{"formula": "gas-phase dissociative electron attachment e⁻ + MeCpH → C5H5⁻ (SMILES [C]1=CC=CC1) + CH3", "case": "parent molecule: 1-methylcyclopentadiene", "xc": "B2GP-PLYP-D3(BJ)//ωB97X-D3(BJ)", "remark": "not checked against measurements", "thermochemical threshold E_th(0 K) [eV]": 3.36}
{"formula": "ion-pair production in the gas phase (e + AlOF2 → AlOF⁺ + F⁻ + e)", "xc": "r2SCAN-D4//ωB97X-D3(BJ)", "remark": "not checked against measurements", "thermochemical threshold E_th(0 K) [eV]": 11.97}
{"formula": "atomic F adsorbed on fluorinated bixbyite In2O3(111), with 3.4 bridging F per nm²", "case": "coverage of 0.56 nm⁻²", "xc": "r2SCAN+rVV10", "remark": "a self-trapped state could be lower; the gap nearly closes, so it's sensitive to the cell and method", "min. d(F–In), adsorbate F to surface In [Å]": 2.36}
{"formula": "bare TiN(100)", "case": "C atom (bonded to 3 H and Si; one of 3 alike) of intact adsorbed SiMe3Cl, coverage 0.86 per nm²", "xc": "PBEsol ΔSCF on r2SCAN+rVV10 geometries", "remark": "its lab check passed, but had no case like this; at best metastable, as a reacted form is lower; the hole is probably overscreened in this small cell", "C 1s core-electron binding energy (CEBE) from E_F on a scale anchored to one measured line [eV]": 285.69}
{"formula": "SiFI2 on a C54 TiSi2(131) surface terminated by both Si and Ti atoms (indexed with a < b < c)", "xc": "optB88-vdW//rev-vdW-DF2", "remark": "the same calculation in rev-vdW-DF2 missed its lab check", "E_f (vs. HF(g), SiH4(g), HI(g), H2(g)) [eV]": -5.20}
{"formula": "polar orthorhombic (Pca21) ZrO2 with Sr on 3.12% of the cation sites and compensating vacancies on 1.56% of the O sites", "case": "stress-free, one quasi-random Zr31SrO63 cell, uniform polarization reversal with the polar and spacer layers swapping roles", "xc": "r2SCAN+rVV10", "average anion displacement during polarization switching, measured against the cations [Å]": 0.534, "path-averaged Z* per anion [e]": -1.97}
{"formula": "hydrogen interstitial (H_i) in amorphous In-Zn oxide with In:Zn = 2:1", "case": "site-averaged, Fermi level at the conduction band minimum (n-type limit), ½H2 reference", "xc": "HISS", "remark": "a learned potential made the glass; not checked against measurements", "formation energy in charge state +1 [eV]": -0.96}
{"formula": "the gas-phase dissociation MoO⁺ → Mo⁺ + O", "xc": "ωB97M-V//ωB97X-D3(BJ)", "remark": "not checked against measurements; a ground state's spin is unsure", "dissociation energy (T = 0 K) [eV]": 4.55}